KNaO3Ti [C2/c] by PET-OMAD-S (machine-learned potential) -> V/N 14.2 Å3/atom
CaMgO4Zn2 [P-42m] by PBE -> V/N 13.5 Å3/atom
O6Si2Sn [C2], biaxial ε∥ = +1.6%, (001) plane by PBE -> computed Eg (direct) 3.617 eV
LiS [P-62m] by SCAN -> V/N 17.0 Å3/atom
CdCu2Se4Si [I-4], biaxial ε∥ = -1.2%, (001) plane by PBEsol -> unit-cell parameter a 5.542 angstrom, length of lattice vector c 11.41 angstrom, density 5.526 g/cm3, avg. NN distance rNN 2.374 angstrom, smallest first-neighbour distance of cadmium 2.604 angstrom, maximum first-shell bond length around cadmium 2.604 angstrom
Pd5CoSi2Ge [Amm2] by PET-OMat-S (machine-learned potential) -> V/N 14.3 Å3/atom
AlN4Sc3 [Pmmm], biaxial ε∥ = -0.75%, (100) plane by MACE-MPA-0 (machine-learned potential) -> strain energy per atom 1.879 meV per atom, average of the two in-plane principal stresses (tension taken as positive) -3.755 GPa
GeSiC2 [P63mc], on the lattice of SnSiC2 by GW (G0W0 from PBE) -> computed Eg (direct) 3.301 eV
Mo2S3Se [P-3m1] by optB86b-vdW (remark: doubtful: it includes the strain energy of another functional's geometry) -> formation energy per atom -0.96 eV atom⁻¹
CuGeMg2O4 [Cm] by rev-vdW-DF2 -> mean density of states in a window of roughly ±0.2 eV centred on EF 0.324 states/eV per atom
MnO4Rh2 [Fd-3m], [001]–[110] shear strain: +2.25% by PBE -> magnetization M 0.00 μB/atom
Ge3Pb [P3m1] by PBE+D3(BJ) -> V/N 27.6 Å3/atom